PBEsol gives the Y_Hf defect in a Mo(110)/monoclinic HfO2(010)/Mo(110) capacitor (O excess of 5.6 nm⁻²) (3.0 Å from the electrode's outer plane at interface 1, in the monoclinic HfO2, at a site bonded to 7 O, 9.4×10¹³ per cm²) (remark: one site in one model; includes another atom's leaving its site) a Bader charge transfer from defect to electrode, in electrons gained by the electrode of -0.42 and a Bader charge on Y of 2.10 e.